{"compound": "Ti6NiAg3Al2", "space_group": "I4mm, No. 107", "method": "GAM", "remark": "doubtful: it includes the strain energy of another functional's geometry", "energy of mixing from Ti3Ni2Al and Ti3Ag2Al in the P4/mmm structure [meV/atom]": 37.59}